{"compound": "LiMgBO₃", "space_group": "P1̄", "method": "HSE06+BSE", "binding energy of the lowest direct exciton [eV]": 1.147, "refractive index at 589 nm with excitons": 1.685}
{"compound": "Al3BN2As2", "space_group": "Cm", "method": "SG4", "energy of formation [eV/atom]": -0.49}
{"compound": "In₆AlAs₇", "space_group": "I4̄m2", "method": "DFT-r2SCAN", "mean electron mass [m_e]": 0.03}
{"compound": "MgIn₂SeS₃", "space_group": "P1", "system": "+2.4% uniaxial strain along [100]", "method": "DFT-PBEsol", "static permittivity": 9.0}